At the r2SCAN+D3(BJ)-ATM level, trigonal Mg2Ag3In (P-3m1, #164) shows a formation enthalpy of -0.18 eV/atom.